clean (110) facet of W, reaction [C4H9S]* + HfCp(NMe2)3 → NMe2* + [C4H9S]Hf(C5H5)(NMe2)2 (HfCp(NMe2)3 = (cyclopentadienyl)tris(dimethylamido)hafnium) at a full inhibitor layer of butanethiol (bound by BuSH → C4H9S* + ½ H2; 6.1 per nm²), less one molecule per cell,, at a gas pressure of 10 Pa, in a 1.48 nm² simulation cell / transition-state theory on rev-vdW-DF2//r2SCAN+rVV10 (remark: not checked against measurements; from a constrained structure, not a true saddle; the final products' energy is unknown; the reference layer relaxed to a lower form; with estimated vibrations) / base-10 logarithm of the per-site net rate in s⁻¹ at 150 °C, assuming no competing reactions: -95.8 / base-10 logarithm of the per-site net rate in s⁻¹ at 250 °C, assuming no competing reactions: -78.8 / base-10 logarithm of the per-site net rate in s⁻¹ at 350 °C, assuming no competing reactions: -67.3
clean (0001) facet of Ru, reaction Ir(MeCp)(chd) → C12H14Ir* + H* (by C-H scission; Ir(MeCp)(chd) = (1,3-cyclohexadiene)(methylcyclopentadienyl)iridium), at a gas pressure of 10 Pa, in a 1.01 nm² simulation cell / transition-state theory on optB88-vdW//r2SCAN+rVV10 (remark: r2SCAN+rVV10 missed its lab check on sticking probabilities; a higher saddle may lie on the way; assumes that the H is carried off; crowded by its periodic images; the adsorbed molecule has a nearly broken bond; with estimated vibrations) / base-10 logarithm of the per-site net rate in s⁻¹ at 150 °C, assuming no competing reactions: 2.6 / base-10 logarithm of the per-site net rate in s⁻¹ at 250 °C, assuming no competing reactions: 4.0 / base-10 logarithm of the per-site net rate in s⁻¹ at 350 °C, assuming no competing reactions: 4.0 / base-10 logarithm of the per-site net rate in s⁻¹ at 450 °C, assuming no competing reactions: 4.0
clean (111) facet of Cu, reaction [C4H9S]* + TiBr4 → Br* + [C4H9S]TiBr3 at a full inhibitor layer of butanethiol (bound by BuSH → C4H9S* + ½ H2; 6.1 per nm²), at a gas pressure of 10 Pa, in a 1.48 nm² simulation cell / transition-state theory on optB88-vdW//r2SCAN+rVV10 (remark: not checked against measurements; an inhibitor lifts off the surface, over an unknown barrier; from a constrained structure, not a true saddle; includes a rearrangement of the surface; the final products' energy is unknown; the top may be a constrained point on the way into the layer; with estimated vibrations) / base-10 logarithm of the per-site net rate in s⁻¹ at 250 °C, assuming no competing reactions: -25.5 / base-10 logarithm of the per-site net rate in s⁻¹ at 400 °C, assuming no competing reactions: -19.9 / base-10 logarithm of the per-site net rate in s⁻¹ at 550 °C, assuming no competing reactions: -16.3
TiN (100), bare, reaction Ru(acac)2(CO)2 → C12H13O6Ru* + H* (by C-H scission, with the H going to the surface's N; Ru(acac)2(CO)2 = bis(acetylacetonato)dicarbonylruthenium), at a gas pressure of 10 Pa, in a 1.78 nm² simulation cell / transition-state theory on optB88-vdW//r2SCAN+rVV10 (remark: r2SCAN+rVV10 missed its lab check on sticking probabilities; the adsorbed molecule has a nearly broken bond; the product can fall back, so it assumes a further step that takes 1 s) / base-10 logarithm of the per-site net rate in s⁻¹ at 150 °C, assuming no competing reactions: -12.5 / base-10 logarithm of the per-site net rate in s⁻¹ at 250 °C, assuming no competing reactions: -10.6 / base-10 logarithm of the per-site net rate in s⁻¹ at 350 °C, assuming no competing reactions: -9.3 / base-10 logarithm of the per-site net rate in s⁻¹ at 450 °C, assuming no competing reactions: -8.4